DFT results

r2SCAN+rVV10 on rev-vdW-DF2 geometries run on bare (111)-oriented silver surface, ordered monolayer of the phosphonic acid C12H27O3P (R-PO(OH)2 → RPO3H* + ½ H2, R = dodecyl), 3.97 molecules/nm², 2 per cell (remark: this kind of calculation missed its lab check; such changes were mostly too negative) finished: work-function modification Δϕ due to the coating = -0.55 eV
rev-vdW-DF2 run on bare (111)-oriented iridium surface, ordered monolayer of the thiol C8H18S (R-SH → RS* + ½ H2, R = octyl), 4.49 molecules/nm², 2 per cell (remark: this kind of calculation missed its lab check; such changes were mostly too negative) finished: work-function modification Δϕ due to the coating = -2.12 eV
BEEF-vdW on rev-vdW-DF2 geometries run on clean (0001) facet of α-phase Al2O3, ordered monolayer of the phosphonic acid C12H11O3P (R-PO(OH)2 → RPO3H* + H*, R = biphenyl-4-yl, H* on a surface anion), 2.56 molecules/nm², 1 per cell (remark: this kind of calculation missed its lab check; such changes were mostly too negative; protons moved, so the layer isn't quite the equation's product; includes a rearrangement of the surface) finished: surface-dipole contribution to the work function change on coating (vacuum-level step, no band bending) = -0.55 eV
rev-vdW-DF2 run on bare m-ZrO2(-111) surface, ordered monolayer of the amine C4H11N (R-NH2 → RNH2*, R = butyl), 2.25 molecules/nm², 1 per cell (remark: this kind of calculation missed its lab check; such changes were mostly too negative) finished: surface-dipole contribution to the work function change on coating (vacuum-level step, no band bending) = -1.35 eV
r2SCAN+rVV10 on rev-vdW-DF2 geometries run on bare (100) surface of TiN, ordered monolayer of the thiol C4H10S (R-SH → RS* + ½ H2, R = butyl), 3.2 molecules/nm², 2 per cell (remark: this kind of calculation missed its lab check; such changes were mostly too negative) finished: work-function modification Δϕ due to the coating = 0.96 eV
optB88-vdW on rev-vdW-DF2 geometries run on bare (110)-oriented molybdenum surface, ordered monolayer of the phosphonic acid C6H7O3P (R-PO(OH)2 → RPO3* + H2, R = phenyl), 3.58 molecules/nm², 1 per cell (remark: this kind of calculation missed its lab check; such changes were mostly too negative; noisy by about 0.05 eV) finished: work-function modification Δϕ due to the coating = -1.98 eV
BEEF-vdW on rev-vdW-DF2 geometries run on bare Cu(111), ordered monolayer of the thiol C2H6S (R-SH → RS* + ½ H2, R = ethyl), 3.64 molecules per nm², 1 per cell (remark: this kind of calculation missed its lab check; without the metal adatoms that real thiolates bind; such changes were mostly too negative) finished: work-function modification Δϕ due to the coating = -0.93 eV
optB88-vdW on rev-vdW-DF2 geometries run on bare monoclinic WO3(001), ordered monolayer of the carboxylic acid C5H10O2 (R-COOH → RCOO* + H*, R = butyl, H* on a surface anion), 3.69 molecules per nm², 2 per cell (remark: this kind of calculation missed its lab check; such changes were mostly too negative; protons moved, so the layer isn't quite the equation's product) finished: surface-dipole contribution to the work function change on coating (vacuum-level step, no band bending) = -1.91 eV
BEEF-vdW on rev-vdW-DF2 geometries run on TiO2(101) (anatase, clean surface), ordered monolayer of the carboxylic acid C19H38O2 (R-COOH → RCOO* + H*, R = octadecyl, H* on a surface anion), 5.17 molecules/nm², 2 per cell (remark: this kind of calculation missed its lab check; such changes were mostly too negative) finished: surface-dipole contribution to the work function change on coating (vacuum-level step, no band bending) = -0.87 eV
optB88-vdW on rev-vdW-DF2 geometries run on bare (110)-oriented tungsten surface, ordered monolayer of the amine C6H7N (R-NH2 → RNH2*, R = phenyl), 3.54 molecules/nm², 1 per cell (remark: this kind of calculation missed its lab check; such changes were mostly too negative; noisy by about 0.05 eV) finished: work-function modification Δϕ due to the coating = -2.07 eV
BEEF-vdW on rev-vdW-DF2 geometries run on bare (110)-oriented tantalum surface, ordered monolayer of the phosphonic acid C6H7O3P (R-PO(OH)2 → RPO3H* + ½ H2, R = phenyl), 3.72 molecules/nm², 2 per cell (remark: this kind of calculation missed its lab check; such changes were mostly too negative) finished: work-function modification Δϕ due to the coating = -2.55 eV
optB88-vdW on rev-vdW-DF2 geometries run on bare (0001)-oriented ruthenium surface, ordered monolayer of the thiol C7H8S (R-SH → RS* + ½ H2, R = benzyl), 3.17 molecules/nm², 1 per cell (remark: this kind of calculation missed its lab check; such changes were mostly too negative; noisy by about 0.05 eV) finished: work-function modification Δϕ due to the coating = -1.77 eV